| Formula | System | Method | d$_{min}$(Sn-Ir) [Å] | Bader partial charge on the Sn solute [e] | GB expansion along the plane normal, referenced to the clean GB [Å] |
|---|---|---|---|---|---|
| Sn in fcc Ir (at the Σ7 (321)[$\bar{1}$11] STGB) | taking the place of iridium atoms, 3.62 solute atoms per square nanometre | DFT-r2SCAN | 2.55 | 1.12 | 0.17 |